r2SCAN on HSE06 geometries gives the Cl_O-Al_Zr associate in monoclinic ZrO₂ (charge +1, spin 1/2, on the O site with 3 Zr at a mean 2.09 Å, about C1 symmetry, nucleus: O with 1 Al at 1.97 Å and 3 Zr at 2.18 to 2.60 Å, 2.65 Å from the atom with the most spin) (remark: this charge is never the stable one; the sign means little, as η is near 1) an e²qQ/h for ¹⁷O of 1.48 MHz.